| Formula | System | Functional | Remark | Result |
|---|---|---|---|---|
| a-Si3N4 surface model with 4.3 NH2 sites and 4.3 NH sites per nm² | etch step (*N)3SiF + HF(g) → (*N)2SiF2 + *NH (HF breaking the Si-N back bond, with a neighbouring group of the surface as the proton's relay), site: Si, initial bonds: F 1.60 Å, N 1.73 Å, N 1.76 Å, N 1.78 Å, bond broken: 1.78 Å, cell area: 1.16 nm² | r2SCAN+rVV10 | not checked against measurements; one patch of a glass that a learned potential made; one site of one small amorphous model; the surface is metastable, as it has a lower form | energy change on adsorption of the intact reactant (negative if bound) -0.86 eV |
| SiO2(101) (α-cristobalite) with 4.9 F nm⁻² | ligand transfer F* + HBr → Br* + HF, which hands Br to a top Si atom (originally bonded to 3 O and 1 F), in-plane supercell area: 1.63 nm2 | HSE06-D3(BJ)//r2SCAN+rVV10 | not checked against measurements | energy of adsorption before the reaction step (negative if bound) -0.25 eV; net reaction energy including product desorption, relative to the separated reactants 0.45 eV; reaction energy from the separated reactants to the adsorbed products, before desorption 0.30 eV; desorption energy (E_des) of the gas-phase product 0.15 eV |